[r2SCAN on r2SCAN+rVV10 geometries] bare monoclinic-phase HfO₂ (-111) substrate, Cl atom (in Cl2P; bonded to P, and to Hf of the surface; one of 2 alike) of reacted PCl3 (split into Cl2P (on Hf and O) and Cl (on Hf)), areal coverage of 0.76 per square nanometer (remark: other products may be lower): Bader atomic charge q(Cl) in the electronic ground state = -0.51 e, Cl Bader charge (core-hole state, incl. hole charge) = 0.09 e, Bader electron gain ΔN of the adsorbate in response to core ionization (overestimates the transferred charge) = 0.23, spread of the Cl 2p3/2 initial-state shifts across like atoms (highest minus lowest) = 0.14 eV
[r2SCAN on r2SCAN+rVV10 geometries] bare, unpassivated amorphous Al₂O₃, Cl atom (bonded to Al of the surface) of reacted BCl3 (split into BCl2 (on Al and O) and Cl (on Al)), areal coverage of 0.90 per square nanometer (remark: one small patch, and a learned potential made the glass; other products may be lower): Bader atomic charge q(Cl) in the electronic ground state = -0.80 e, Cl Bader charge (core-hole state, incl. hole charge) = 0.00 e, Bader electron gain ΔN of the adsorbate in response to core ionization (overestimates the transferred charge) = 0.16
[r2SCAN on r2SCAN+rVV10 geometries] (111) face of silicon whose topmost atoms each carry a single fluorine atom, Cl atom (in C2H6AlCl; bonded to Al, and to Si of the surface) of reacted AlMe2Cl (turned into C2H6AlClF (with F from the slab, on Si)), areal coverage of 0.87 per square nanometer (remark: an idealized termination; other products may be lower): Bader atomic charge q(Cl) in the electronic ground state = -0.76 e, Cl Bader charge (core-hole state, incl. hole charge) = -0.06 e, Bader electron gain ΔN of the adsorbate in response to core ionization (overestimates the transferred charge) = 0.24